Relaxed structures from a DFT study of an Al vacancy near the interface of pseudomorphic Al0.5Ga0.5N on GaN(0001)

They can include metastable forms and reference structures, such as a clean host or a free molecule. Learned potentials proposed many of the starting structures, and made any amorphous part.

A periodic cell (Al39Ga120N160, charge +3), relaxed in r2SCAN:
319
Lattice="12.7344 0 0 0 11.0283 0 0 0 25.6158" pbc="T T T"
N 6.542 6.915 0.267
N 0.014 1.838 0.717
N 3.174 1.84 0.666
N 6.381 1.82 0.713
N 9.583 1.822 0.671
N 4.787 4.548 0.713
N 8.006 4.52 0.697
N 1.604 4.596 0.672
N 11.168 4.595 0.727
N 0.034 7.351 0.665
N 3.217 7.358 0.679
N 1.608 10.106 0.71
N 4.767 10.116 0.663
N 7.998 10.108 0.708
N 11.158 10.103 0.675
N 9.62 7.361 0.75
Ga 11.164 0.903 1.349
Ga 4.757 0.955 1.345
Ga 4.771 6.389 1.264
Ga 0.006 9.187 1.346
Ga 1.593 0.918 1.362
Ga 8.007 0.946 1.356
Ga 6.417 3.64 1.388
Ga 9.609 3.631 1.367
Ga 0.017 3.668 1.362
Ga 3.148 3.652 1.369
Ga 8.13 6.338 1.352
Ga 1.585 6.41 1.359
Ga 11.207 6.425 1.375
Ga 3.197 9.22 1.373
Ga 9.59 9.201 1.379
Ga 6.379 9.483 1.398
N 4.819 6.441 3.198
N 1.61 0.917 3.301
N 4.786 0.916 3.288
N 7.976 0.917 3.297
N 11.159 0.914 3.297
N 0.023 3.675 3.302
N 3.199 3.676 3.296
N 6.387 3.67 3.307
N 9.574 3.668 3.305
N 1.618 6.431 3.288
N 7.98 6.426 3.262
N 11.173 6.429 3.31
N 0.016 9.185 3.291
N 3.2 9.188 3.295
N 6.381 9.188 3.267
N 9.573 9.191 3.312
Ga 4.795 4.597 3.928
Ga 3.212 7.348 3.926
Ga 6.394 7.343 3.919
Ga 9.581 7.353 3.949
Ga 0.014 1.836 3.951
Ga 3.195 1.836 3.958
Ga 6.382 1.827 3.955
Ga 9.574 1.832 3.96
Ga 1.605 4.593 3.958
Ga 7.985 4.583 3.954
Ga 11.167 4.59 3.958
Ga 0.024 7.356 3.958
Ga 1.599 10.109 3.951
Ga 4.773 10.115 3.96
Ga 7.997 10.114 3.959
Ga 11.168 10.111 3.957
N 0.013 1.837 5.894
N 3.198 1.839 5.895
N 6.378 1.837 5.892
N 9.562 1.835 5.898
N 1.606 4.596 5.893
N 4.789 4.604 5.869
N 7.973 4.597 5.888
N 11.157 4.593 5.898
N 3.207 7.348 5.867
N 9.563 7.349 5.887
N 0.019 7.352 5.895
N 6.381 7.352 5.857
N 1.607 10.108 5.891
N 4.79 10.108 5.888
N 7.968 10.107 5.891
N 11.157 10.108 5.897
Ga 1.603 0.919 6.543
Ga 4.787 0.92 6.544
Ga 7.97 0.92 6.545
Ga 11.156 0.919 6.544
Ga 0.013 3.674 6.545
Ga 3.199 3.68 6.536
Ga 6.377 3.679 6.534
Ga 9.565 3.675 6.542
Ga 1.611 6.434 6.537
Ga 4.792 6.435 6.534
Ga 7.971 6.434 6.535
Ga 11.158 6.431 6.542
Ga 0.014 9.19 6.544
Ga 3.195 9.185 6.536
Ga 6.38 9.186 6.536
Ga 9.565 9.188 6.541
N 1.599 0.92 8.489
N 4.782 0.918 8.487
N 7.963 0.919 8.489
N 11.149 0.921 8.487
N 0.009 3.678 8.49
N 3.194 3.68 8.481
N 6.372 3.679 8.481
N 9.556 3.678 8.486
N 1.603 6.436 8.482
N 4.784 6.435 8.479
N 7.963 6.436 8.479
N 11.149 6.435 8.488
N 0.008 9.191 8.487
N 3.191 9.188 8.482
N 6.373 9.188 8.479
N 9.556 9.191 8.486
Ga 0.005 1.839 9.13
Ga 3.191 1.842 9.126
Ga 6.372 1.841 9.129
Ga 9.558 1.84 9.126
Ga 1.602 4.598 9.127
Ga 4.781 4.598 9.129
Ga 7.964 4.598 9.125
Ga 11.148 4.596 9.128
Ga 0.01 7.354 9.126
Ga 3.191 7.352 9.13
Ga 6.374 7.353 9.128
Ga 9.555 7.352 9.128
Ga 1.599 10.109 9.129
Ga 4.783 10.108 9.126
Ga 7.962 10.108 9.128
Ga 11.15 10.111 9.126
N 3.187 1.845 11.077
N 6.365 1.843 11.082
N 9.553 1.842 11.075
N 12.732 1.839 11.082
N 1.596 4.6 11.079
N 4.774 4.599 11.083
N 7.959 4.601 11.077
N 11.14 4.596 11.08
N 0.004 7.355 11.077
N 3.184 7.352 11.084
N 6.368 7.355 11.078
N 9.546 7.352 11.081
N 1.592 10.109 11.082
N 4.778 10.111 11.078
N 7.954 10.11 11.081
N 11.145 10.113 11.075
Ga 1.593 0.923 11.706
Ga 4.774 0.921 11.716
Ga 7.96 0.923 11.707
Ga 11.14 0.921 11.718
Ga 0.001 3.68 11.707
Ga 3.184 3.68 11.723
Ga 6.367 3.682 11.713
Ga 9.548 3.678 11.718
Ga 1.591 6.436 11.723
Ga 4.777 6.437 11.716
Ga 7.955 6.436 11.724
Ga 11.143 6.436 11.706
Ga 3.185 9.192 11.713
Ga 6.365 9.19 11.724
Ga 9.552 9.194 11.706
Ga 12.732 9.192 11.717
N 1.617 0.943 13.66
N 4.739 0.905 13.683
N 7.985 0.943 13.661
N 11.105 0.906 13.685
N 0.025 3.7 13.662
N 3.151 3.666 13.695
N 6.39 3.702 13.671
N 9.513 3.664 13.685
N 1.558 6.423 13.695
N 7.918 6.422 13.695
N 4.801 6.456 13.676
N 11.167 6.456 13.661
N 3.209 9.208 13.671
N 6.331 9.172 13.695
N 9.577 9.213 13.659
N 12.696 9.177 13.684
Al 3.178 1.841 14.256
Ga 6.363 1.842 14.268
Al 9.546 1.845 14.26
Ga 12.728 1.844 14.268
Al 1.583 4.599 14.259
Ga 4.772 4.605 14.288
Al 7.955 4.6 14.262
Ga 11.136 4.602 14.272
Ga 3.182 7.355 14.286
Al 6.358 7.355 14.279
Ga 9.547 7.36 14.269
Al 12.724 7.359 14.259
Ga 1.582 10.116 14.266
Al 4.77 10.116 14.258
Ga 7.958 10.116 14.268
Al 11.135 10.115 14.26
N 3.139 1.823 16.157
N 9.509 1.828 16.161
N 0.016 1.862 16.234
N 6.388 1.861 16.234
N 1.543 4.58 16.161
N 7.919 4.582 16.163
N 11.158 4.621 16.239
N 6.315 7.335 16.197
N 12.683 7.34 16.161
N 9.569 7.377 16.234
N 1.605 10.133 16.231
N 4.732 10.101 16.157
N 7.984 10.134 16.232
N 11.097 10.095 16.161
N 4.795 4.626 16.277
N 3.207 7.37 16.273
Al 1.579 0.928 16.783
Ga 4.759 0.926 16.787
Al 7.957 0.928 16.786
Ga 11.123 0.919 16.792
Ga 3.152 3.669 16.778
Al 6.374 3.678 16.786
Ga 9.534 3.677 16.798
Al 12.719 3.682 16.787
Ga 1.554 6.43 16.778
Al 4.768 6.444 16.836
Ga 7.953 6.43 16.788
Al 11.128 6.442 16.794
Al 3.173 9.214 16.775
Ga 6.353 9.21 16.781
Al 9.545 9.197 16.793
Ga 12.711 9.194 16.791
N 1.605 0.949 18.686
N 7.987 0.949 18.687
N 0.013 3.704 18.69
N 6.409 3.692 18.696
N 11.148 6.461 18.702
N 3.195 9.242 18.678
N 6.327 9.204 18.745
N 9.572 9.207 18.698
N 4.73 0.915 18.756
N 11.094 0.905 18.761
N 3.121 3.652 18.755
N 9.502 3.669 18.773
N 1.515 6.417 18.756
N 7.924 6.419 18.76
N 4.791 6.463 18.843
N 12.683 9.178 18.763
Ga 3.086 7.415 19.248
Al 3.158 1.827 19.312
Ga 6.372 1.828 19.318
Al 9.536 1.845 19.319
Ga 12.719 1.85 19.313
Ga 4.769 4.512 19.256
Al 1.559 4.594 19.311
Al 7.95 4.607 19.335
Ga 11.133 4.606 19.321
Al 6.421 7.413 19.28
Ga 9.54 7.363 19.34
Al 12.688 7.361 19.32
Ga 1.565 10.134 19.312
Al 4.76 10.125 19.311
Ga 7.965 10.132 19.323
Al 11.119 10.114 19.321
N 3.13 1.827 21.214
N 9.504 1.833 21.218
N 1.54 4.584 21.217
Al 4.751 6.449 21.192
N 12.662 7.337 21.226
N 6.33 7.376 21.199
N 4.712 10.101 21.198
N 11.086 10.09 21.223
N 0.013 1.867 21.285
N 6.386 1.86 21.292
N 4.791 4.604 21.285
N 7.902 4.606 21.256
N 11.158 4.624 21.296
N 3.167 7.388 21.273
N 9.522 7.362 21.342
N 1.599 10.135 21.285
N 7.986 10.139 21.277
Al 1.572 0.931 21.833
Ga 4.751 0.916 21.842
Al 7.96 0.924 21.849
Ga 11.12 0.92 21.841
Ga 3.147 3.672 21.818
Al 6.365 3.674 21.837
Ga 9.537 3.677 21.844
Al 12.717 3.683 21.848
Ga 1.544 6.431 21.816
Al 3.173 9.219 21.82
Ga 12.702 9.197 21.842
Al 11.107 6.437 21.86
Ga 7.867 6.455 21.885
Ga 6.339 9.228 21.903
Al 9.529 9.203 21.858
N 1.601 0.956 23.737
N 8.026 0.965 23.749
N 6.416 3.669 23.748
N 3.201 9.246 23.73
N 4.704 0.935 23.814
N 11.112 0.903 23.809
N 0.035 3.713 23.752
N 3.132 3.667 23.799
N 9.527 3.666 23.815
N 1.527 6.42 23.797
N 11.128 6.456 23.765
N 9.578 9.213 23.764
N 12.687 9.173 23.815
N 6.322 9.358 23.77
N 7.804 6.418 23.993
Ga 7.933 10.105 24.348
Al 3.142 1.81 24.386
Ga 6.389 1.753 24.372
Al 9.567 1.834 24.387
Ga 12.72 1.856 24.382
Al 7.975 4.486 24.441
Al 1.572 4.599 24.4
Ga 11.149 4.601 24.395
Ga 9.566 7.41 24.443
Al 12.667 7.364 24.389
Al 4.796 10.122 24.362
Al 11.129 10.121 24.392
Ga 1.544 10.163 24.378
Ga 4.793 4.24 24.474
Ga 2.875 7.561 24.455
N 6.564 6.725 24.624

A periodic cell (Al39Ga120N160, charge +1), relaxed in r2SCAN:
319
Lattice="12.7344 0 0 0 11.0283 0 0 0 25.6158" pbc="T T T"
N 6.614 7.193 0.383
N 0.021 1.833 0.72
N 3.195 1.832 0.672
N 6.378 1.833 0.712
N 9.573 1.826 0.678
N 7.994 4.548 0.712
N 1.605 4.589 0.665
N 4.798 4.601 0.67
N 11.167 4.591 0.735
N 3.243 7.34 0.656
N 0.045 7.351 0.674
N 1.62 10.1 0.711
N 4.79 10.089 0.657
N 8.003 10.103 0.711
N 11.17 10.109 0.679
N 9.647 7.365 0.769
Ga 1.613 0.912 1.342
Ga 4.779 0.915 1.324
Ga 7.982 0.931 1.341
Ga 11.164 0.911 1.34
Ga 0.03 3.668 1.35
Ga 3.19 3.668 1.314
Ga 6.377 3.666 1.342
Ga 1.627 6.421 1.311
Ga 4.778 6.404 1.291
Ga 0.023 9.186 1.335
Ga 3.207 9.176 1.316
Ga 6.395 9.261 1.275
Ga 9.592 3.64 1.359
Ga 8.122 6.363 1.356
Ga 11.227 6.424 1.373
Ga 9.599 9.208 1.371
N 4.832 6.438 3.232
N 6.394 9.157 3.22
N 1.616 0.912 3.293
N 4.795 0.904 3.278
N 7.978 0.912 3.291
N 11.163 0.912 3.295
N 0.028 3.67 3.3
N 3.21 3.672 3.272
N 6.387 3.669 3.288
N 9.577 3.663 3.306
N 1.63 6.427 3.27
N 7.996 6.421 3.28
N 11.184 6.424 3.315
N 0.023 9.183 3.29
N 3.208 9.177 3.27
N 9.581 9.188 3.311
Ga 0.023 1.83 3.934
Ga 3.206 1.832 3.925
Ga 6.383 1.827 3.927
Ga 9.573 1.824 3.943
Ga 1.62 4.59 3.926
Ga 4.8 4.59 3.914
Ga 7.982 4.577 3.936
Ga 11.172 4.583 3.945
Ga 0.041 7.348 3.938
Ga 3.218 7.347 3.909
Ga 6.407 7.341 3.92
Ga 9.592 7.349 3.941
Ga 1.617 10.102 3.924
Ga 4.796 10.092 3.907
Ga 7.981 10.1 3.919
Ga 11.175 10.107 3.944
N 0.017 1.832 5.887
N 3.202 1.834 5.877
N 6.382 1.833 5.878
N 9.566 1.829 5.892
N 1.611 4.59 5.879
N 4.793 4.596 5.866
N 7.975 4.589 5.883
N 11.16 4.588 5.894
N 0.025 7.347 5.888
N 3.21 7.343 5.863
N 6.389 7.346 5.866
N 9.57 7.345 5.887
N 1.613 10.102 5.878
N 4.798 10.098 5.861
N 7.97 10.1 5.871
N 11.162 10.104 5.893
Ga 1.61 0.913 6.521
Ga 4.791 0.91 6.514
Ga 7.971 0.911 6.523
Ga 11.16 0.914 6.53
Ga 0.02 3.67 6.527
Ga 3.202 3.672 6.517
Ga 6.38 3.671 6.52
Ga 9.567 3.669 6.528
Ga 1.616 6.427 6.52
Ga 4.795 6.428 6.519
Ga 7.978 6.427 6.524
Ga 11.165 6.427 6.528
Ga 0.021 9.185 6.527
Ga 3.204 9.182 6.513
Ga 6.383 9.183 6.52
Ga 9.566 9.186 6.524
N 1.601 0.915 8.477
N 4.784 0.913 8.468
N 7.965 0.914 8.477
N 11.151 0.916 8.481
N 0.01 3.673 8.481
N 3.194 3.673 8.471
N 6.373 3.672 8.474
N 9.558 3.673 8.479
N 1.604 6.43 8.473
N 4.786 6.43 8.472
N 7.967 6.43 8.474
N 11.152 6.43 8.482
N 0.01 9.187 8.478
N 3.194 9.185 8.47
N 6.375 9.185 8.471
N 9.557 9.187 8.478
Ga 0.008 1.834 9.119
Ga 3.193 1.835 9.111
Ga 6.372 1.833 9.114
Ga 9.558 1.835 9.117
Ga 1.603 4.593 9.114
Ga 4.782 4.591 9.116
Ga 7.966 4.592 9.115
Ga 11.149 4.591 9.119
Ga 0.011 7.349 9.115
Ga 3.192 7.349 9.116
Ga 6.376 7.349 9.115
Ga 9.557 7.349 9.118
Ga 1.601 10.105 9.115
Ga 4.784 10.105 9.112
Ga 7.964 10.105 9.118
Ga 11.151 10.106 9.116
N 3.186 1.839 11.066
N 6.364 1.836 11.072
N 9.55 1.838 11.071
N 12.731 1.835 11.075
N 1.594 4.595 11.069
N 4.772 4.593 11.073
N 7.959 4.596 11.069
N 11.138 4.593 11.076
N 3.182 7.35 11.073
N 9.546 7.35 11.075
N 0.002 7.352 11.069
N 6.368 7.352 11.068
N 1.59 10.106 11.073
N 4.777 10.109 11.066
N 7.955 10.107 11.075
N 11.143 10.109 11.07
Ga 1.592 0.919 11.702
Ga 4.772 0.917 11.713
Ga 7.958 0.919 11.706
Ga 11.138 0.917 11.716
Ga -0.001 3.676 11.704
Ga 3.181 3.674 11.714
Ga 6.367 3.676 11.705
Ga 9.546 3.674 11.717
Ga 1.589 6.431 11.715
Ga 4.775 6.433 11.705
Ga 7.955 6.431 11.716
Ga 11.141 6.433 11.705
Ga 3.184 9.19 11.704
Ga 6.363 9.188 11.716
Ga 9.55 9.19 11.706
Ga 12.731 9.188 11.714
N 1.614 0.939 13.656
N 4.736 0.903 13.681
N 7.981 0.939 13.661
N 11.1 0.903 13.683
N 0.02 3.697 13.659
N 3.144 3.66 13.682
N 6.389 3.697 13.66
N 9.508 3.661 13.684
N 1.55 6.417 13.683
N 7.917 6.417 13.684
N 4.798 6.453 13.66
N 11.162 6.453 13.66
N 3.207 9.21 13.658
N 6.327 9.173 13.683
N 9.571 9.209 13.66
N 12.692 9.174 13.682
Al 3.174 1.839 14.261
Ga 6.359 1.842 14.277
Al 9.54 1.842 14.266
Ga 12.725 1.84 14.273
Al 1.58 4.597 14.262
Ga 4.767 4.598 14.278
Al 7.948 4.599 14.268
Ga 11.131 4.599 14.278
Ga 3.174 7.354 14.275
Al 6.357 7.354 14.267
Ga 9.539 7.354 14.279
Al 12.721 7.354 14.264
Ga 1.582 10.112 14.272
Al 4.767 10.111 14.264
Ga 7.95 10.112 14.279
Al 11.13 10.111 14.265
N 3.134 1.822 16.158
N 9.5 1.827 16.165
N 0.011 1.859 16.234
N 6.381 1.863 16.239
N 1.539 4.578 16.16
N 4.789 4.617 16.242
N 7.907 4.585 16.169
N 11.151 4.618 16.242
N 6.316 7.337 16.166
N 12.678 7.336 16.163
N 3.195 7.371 16.238
N 9.557 7.372 16.243
N 1.603 10.129 16.233
N 4.728 10.093 16.162
N 7.971 10.13 16.242
N 11.089 10.093 16.163
Al 1.577 0.925 16.794
Ga 4.752 0.92 16.801
Al 7.946 0.927 16.802
Ga 11.116 0.919 16.804
Ga 3.156 3.674 16.798
Al 6.356 3.685 16.808
Ga 9.521 3.679 16.812
Al 12.716 3.682 16.797
Ga 1.561 6.432 16.798
Al 4.762 6.441 16.802
Ga 7.928 6.436 16.817
Al 11.121 6.441 16.807
Al 3.17 9.198 16.794
Ga 6.343 9.188 16.811
Al 9.536 9.194 16.807
Ga 12.707 9.19 16.802
N 1.603 0.943 18.69
N 7.971 0.949 18.698
N 0.004 3.701 18.693
N 6.383 3.709 18.712
N 4.783 6.46 18.707
N 11.137 6.463 18.709
N 3.195 9.215 18.69
N 9.563 9.208 18.707
N 4.724 0.909 18.762
N 11.085 0.907 18.767
N 3.126 3.662 18.762
N 9.485 3.674 18.782
N 1.525 6.419 18.762
N 7.888 6.429 18.791
N 6.314 9.174 18.777
N 12.678 9.178 18.765
Al 3.156 1.837 19.324
Ga 6.353 1.849 19.337
Al 9.522 1.847 19.334
Ga 12.719 1.845 19.328
Al 1.557 4.595 19.323
Ga 4.753 4.601 19.322
Ga 11.124 4.606 19.337
Ga 3.153 7.364 19.311
Al 12.695 7.357 19.331
Ga 1.576 10.118 19.327
Al 4.748 10.115 19.329
Ga 7.946 10.123 19.339
Al 11.114 10.113 19.333
Al 7.927 4.614 19.36
Al 6.325 7.362 19.357
Ga 9.517 7.362 19.359
N 3.122 1.817 21.215
N 9.494 1.841 21.229
N 1.52 4.574 21.215
N 12.65 7.338 21.225
N 4.709 10.098 21.212
N 11.083 10.094 21.229
N 0.01 1.858 21.293
N 6.374 1.875 21.304
N 4.766 4.615 21.303
N 7.888 4.623 21.278
N 11.144 4.625 21.305
N 6.254 7.339 21.287
N 3.162 7.37 21.287
N 1.6 10.126 21.292
N 7.978 10.144 21.291
N 9.511 7.369 21.355
Al 4.696 6.425 21.823
Al 1.575 0.918 21.857
Ga 4.741 0.916 21.858
Al 7.943 0.939 21.867
Ga 11.112 0.923 21.856
Ga 3.126 3.659 21.852
Al 6.339 3.693 21.875
Ga 9.516 3.69 21.868
Al 12.707 3.678 21.859
Ga 1.527 6.422 21.851
Al 11.104 6.442 21.876
Ga 7.853 6.475 21.927
Al 3.17 9.197 21.852
Ga 6.332 9.219 21.907
Al 9.528 9.211 21.874
Ga 12.703 9.191 21.858
N 3.237 9.157 23.744
N 1.62 0.921 23.755
N 4.71 0.921 23.816
N 11.098 0.914 23.819
N 7.997 1.006 23.759
N 3.102 3.644 23.806
N 0.007 3.692 23.756
N 9.49 3.701 23.834
N 6.352 3.761 23.769
N 1.518 6.399 23.804
N 11.149 6.465 23.775
N 9.59 9.232 23.772
N 12.695 9.172 23.82
N 6.353 9.374 23.781
N 7.809 6.512 24.066
Ga 4.687 4.705 24.313
Ga 3.248 7.245 24.294
Ga 0.004 1.834 24.383
Al 3.163 1.836 24.388
Ga 6.339 1.854 24.372
Al 9.549 1.86 24.395
Al 1.558 4.586 24.381
Ga 11.14 4.607 24.402
Al 12.733 7.359 24.393
Ga 1.61 10.083 24.375
Al 4.779 10.104 24.366
Al 11.15 10.128 24.397
Ga 7.959 10.153 24.363
Al 7.921 4.544 24.459
Ga 9.609 7.427 24.463
N 6.636 7.06 24.66

A periodic cell (Al39Ga120N160, charge +1, net moment 4 μB), relaxed in r2SCAN:
319
Lattice="12.7344 0 0 0 11.0283 0 0 0 25.6158" pbc="T T T"
N 0.001 1.84 0.725
N 3.175 1.837 0.682
N 6.367 1.837 0.727
N 9.553 1.835 0.681
N 1.589 4.597 0.68
N 4.775 4.583 0.735
N 7.956 4.579 0.688
N 11.144 4.598 0.725
N 3.175 7.359 0.735
N 9.562 7.359 0.731
N 12.732 7.354 0.681
N 1.591 10.11 0.727
N 4.76 10.114 0.689
N 7.97 10.116 0.731
N 11.14 10.107 0.681
N 6.367 7.352 0.967
Ga 11.141 0.914 1.346
Ga 12.727 9.188 1.347
Ga 1.591 0.922 1.358
Ga 4.763 0.929 1.352
Ga 7.969 0.933 1.362
Ga 0.004 3.678 1.355
Ga 3.164 3.666 1.35
Ga 6.371 3.672 1.372
Ga 9.559 3.664 1.35
Ga 1.573 6.427 1.35
Ga 4.73 6.407 1.369
Ga 8.004 6.4 1.353
Ga 11.159 6.433 1.361
Ga 3.179 9.197 1.373
Ga 6.36 9.246 1.353
Ga 9.562 9.197 1.37
N 1.591 0.92 3.308
N 4.77 0.92 3.302
N 7.961 0.922 3.309
N 11.14 0.917 3.3
N 0 3.677 3.305
N 3.178 3.674 3.302
N 6.367 3.675 3.314
N 9.55 3.673 3.301
N 1.587 6.432 3.302
N 4.766 6.428 3.319
N 7.965 6.426 3.309
N 11.145 6.434 3.308
N 3.182 9.192 3.315
N 6.364 9.2 3.309
N 9.552 9.192 3.313
N 12.731 9.189 3.301
Ga 3.179 1.838 3.949
Ga 6.365 1.835 3.948
Ga 9.554 1.837 3.948
Ga 12.732 1.839 3.942
Ga 1.589 4.595 3.948
Ga 11.143 4.594 3.944
Ga -0.001 7.354 3.949
Ga 6.367 7.352 3.941
Ga 9.556 7.354 3.949
Ga 1.586 10.111 3.946
Ga 7.963 10.114 3.95
Ga 11.145 10.111 3.949
Ga 4.77 4.586 3.951
Ga 7.961 4.587 3.953
Ga 3.173 7.354 3.951
Ga 4.768 10.115 3.953
N 3.182 1.838 5.899
N 6.365 1.837 5.898
N 9.55 1.838 5.898
N 12.732 1.838 5.894
N 1.59 4.595 5.898
N 4.773 4.593 5.899
N 7.958 4.594 5.9
N 11.141 4.595 5.895
N 3.181 7.352 5.899
N 6.366 7.352 5.892
N 9.55 7.352 5.898
N 12.733 7.352 5.898
N 1.589 10.109 5.897
N 4.773 10.11 5.901
N 7.958 10.109 5.898
N 11.142 10.109 5.898
Ga 1.589 0.919 6.536
Ga 4.773 0.92 6.538
Ga 7.958 0.919 6.538
Ga 11.142 0.919 6.535
Ga 3.18 3.675 6.537
Ga 6.365 3.675 6.538
Ga 9.551 3.675 6.537
Ga 12.732 3.675 6.535
Ga 1.589 6.432 6.537
Ga 4.774 6.433 6.535
Ga 7.957 6.433 6.535
Ga 11.142 6.432 6.537
Ga 3.18 9.191 6.537
Ga 6.366 9.19 6.535
Ga 9.55 9.19 6.537
Ga 12.733 9.19 6.537
N 1.589 0.919 8.489
N 4.774 0.919 8.488
N 7.957 0.918 8.49
N 11.141 0.919 8.487
N 3.182 3.676 8.488
N 6.365 3.676 8.49
N 9.549 3.676 8.487
N 12.732 3.676 8.489
N 1.59 6.433 8.488
N 4.774 6.433 8.488
N 7.957 6.433 8.486
N 11.14 6.433 8.489
N 3.181 9.19 8.49
N 6.365 9.189 8.486
N 9.549 9.19 8.489
N 12.733 9.19 8.488
Ga 3.183 1.838 9.123
Ga 6.364 1.837 9.126
Ga 9.55 1.838 9.123
Ga 12.731 1.837 9.125
Ga 1.591 4.595 9.123
Ga 4.772 4.594 9.125
Ga 7.959 4.596 9.123
Ga 11.14 4.594 9.125
Ga -0.001 7.352 9.123
Ga 3.181 7.351 9.125
Ga 6.367 7.352 9.123
Ga 9.548 7.351 9.125
Ga 1.589 10.108 9.125
Ga 4.775 10.109 9.123
Ga 7.956 10.108 9.125
Ga 11.142 10.11 9.123
N 3.184 1.839 11.075
N 6.363 1.836 11.082
N 9.551 1.839 11.075
N 12.73 1.836 11.08
N 1.592 4.596 11.075
N 4.771 4.594 11.081
N 7.959 4.596 11.075
N 11.138 4.593 11.081
N 0 7.353 11.075
N 3.18 7.35 11.081
N 6.368 7.353 11.076
N 9.546 7.35 11.081
N 1.588 10.107 11.081
N 4.776 10.11 11.075
N 7.955 10.107 11.081
N 11.143 10.11 11.075
Ga 1.591 0.92 11.707
Ga 4.771 0.917 11.718
Ga 7.959 0.919 11.707
Ga 11.139 0.918 11.717
Ga -0.001 3.676 11.707
Ga 3.18 3.675 11.718
Ga 6.367 3.677 11.708
Ga 9.547 3.675 11.718
Ga 1.588 6.432 11.718
Ga 4.775 6.434 11.708
Ga 7.955 6.432 11.718
Ga 11.142 6.434 11.707
Ga 3.183 9.191 11.708
Ga 6.364 9.188 11.719
Ga 9.55 9.191 11.707
Ga 12.731 9.189 11.717
N 1.622 0.938 13.659
N 4.743 0.9 13.683
N 7.989 0.937 13.66
N 11.11 0.901 13.683
N 0.03 3.694 13.659
N 3.151 3.658 13.684
N 6.397 3.695 13.661
N 9.518 3.658 13.684
N 1.56 6.415 13.684
N 7.926 6.415 13.685
N 4.806 6.452 13.661
N 11.172 6.451 13.66
N 3.214 9.208 13.661
N 6.335 9.172 13.685
N 9.581 9.208 13.661
N 12.702 9.172 13.682
Ga 0 1.839 14.273
Al 3.182 1.838 14.261
Ga 6.367 1.838 14.272
Al 9.55 1.838 14.261
Al 1.59 4.595 14.261
Ga 4.775 4.596 14.274
Al 7.958 4.595 14.262
Ga 11.143 4.596 14.273
Al -0.001 7.353 14.261
Ga 3.184 7.352 14.274
Al 6.366 7.352 14.264
Ga 9.551 7.353 14.274
Ga 1.591 10.11 14.272
Al 4.775 10.109 14.262
Ga 7.959 10.11 14.274
Al 11.142 10.11 14.261
N 3.149 1.818 16.157
N 9.518 1.819 16.158
N 0.028 1.856 16.233
N 6.396 1.855 16.232
N 1.557 4.575 16.157
N 4.803 4.613 16.236
N 7.926 4.577 16.16
N 11.172 4.612 16.233
N 6.333 7.333 16.162
N 12.7 7.334 16.157
N 3.212 7.369 16.236
N 9.579 7.369 16.235
N 1.619 10.127 16.232
N 4.742 10.09 16.16
N 7.987 10.126 16.235
N 11.11 10.091 16.157
Al 1.594 0.922 16.793
Ga 4.766 0.916 16.796
Al 7.963 0.923 16.792
Ga 11.135 0.915 16.797
Al 0.003 3.678 16.794
Ga 3.172 3.671 16.795
Al 6.371 3.677 16.79
Ga 9.544 3.671 16.796
Ga 1.581 6.428 16.794
Al 4.778 6.436 16.796
Ga 7.951 6.428 16.798
Al 11.147 6.435 16.792
Al 3.185 9.194 16.789
Ga 6.359 9.186 16.797
Al 9.556 9.194 16.79
Ga 12.726 9.186 16.797
N 1.624 0.939 18.69
N 7.994 0.942 18.688
N 0.034 3.697 18.691
N 6.402 3.692 18.686
N 4.811 6.454 18.699
N 11.179 6.452 18.688
N 3.214 9.213 18.685
N 9.589 9.213 18.686
N 4.742 0.903 18.759
N 11.111 0.901 18.76
N 3.147 3.656 18.757
N 9.521 3.657 18.758
N 1.556 6.413 18.757
N 7.926 6.415 18.767
N 6.335 9.172 18.767
N 12.702 9.172 18.76
Ga 0.006 1.843 19.325
Al 3.175 1.835 19.322
Ga 6.374 1.84 19.324
Al 9.548 1.835 19.322
Al 1.585 4.593 19.324
Ga 4.781 4.589 19.31
Al 7.955 4.585 19.316
Ga 11.15 4.599 19.324
Ga 3.181 7.361 19.31
Al 6.364 7.351 19.317
Ga 9.565 7.36 19.314
Al 12.729 7.351 19.322
Ga 1.596 10.116 19.324
Al 4.764 10.111 19.315
Ga 7.973 10.118 19.314
Al 11.14 10.109 19.323
N 3.144 1.818 21.218
N 9.517 1.816 21.218
N 1.556 4.577 21.221
N 7.921 4.565 21.21
N 6.334 7.333 21.244
N 12.699 7.334 21.218
N 4.731 10.091 21.21
N 11.109 10.09 21.22
N 0.03 1.859 21.291
N 6.397 1.852 21.293
N 4.807 4.602 21.275
N 11.172 4.615 21.292
N 3.207 7.377 21.274
N 9.588 7.377 21.278
N 1.621 10.129 21.291
N 7.999 10.13 21.279
Al 4.766 6.428 21.794
Ga 7.959 6.424 21.811
Ga 6.359 9.195 21.811
Al 9.56 9.195 21.849
Al 1.592 0.923 21.856
Ga 4.76 0.917 21.85
Al 7.966 0.923 21.853
Ga 11.136 0.915 21.854
Al 0.004 3.68 21.858
Ga 3.171 3.669 21.85
Al 6.371 3.674 21.852
Ga 9.545 3.667 21.851
Ga 1.579 6.43 21.851
Al 11.149 6.436 21.852
Al 3.183 9.195 21.852
Ga 12.726 9.186 21.853
N 4.55 6.303 23.67
N 8.199 6.255 23.729
N 6.332 9.488 23.729
N 1.621 0.939 23.756
N 4.725 0.923 23.817
N 11.115 0.896 23.818
N 8.005 0.958 23.755
N 3.135 3.647 23.816
N 9.535 3.637 23.816
N 0.037 3.698 23.756
N 6.402 3.689 23.758
N 1.542 6.415 23.816
N 11.197 6.452 23.753
N 3.21 9.215 23.757
N 9.596 9.216 23.755
N 12.7 9.17 23.819
Ga 0.004 1.845 24.389
Al 3.16 1.84 24.4
Ga 6.369 1.828 24.392
Al 9.568 1.829 24.4
Ga 4.777 4.536 24.415
Al 7.967 4.512 24.422
Al 1.583 4.596 24.397
Ga 11.154 4.597 24.389
Ga 3.136 7.386 24.416
Ga 9.612 7.386 24.411
Al 12.733 7.357 24.4
Ga 1.58 10.12 24.392
Ga 8.02 10.144 24.411
Al 11.153 10.114 24.399
Al 4.705 10.155 24.423
